First-principles data

Compound  Symmetry  Functional  Larger of the average electron and hole effective masses in HSE06 [m0]
rhombohedral TlErSe₂  R3̄m, No. 166  HSE06  0.79
orthorhombic NaLiCa₄Sb₂O₂  Pmm2, No. 25  HSE06  0.35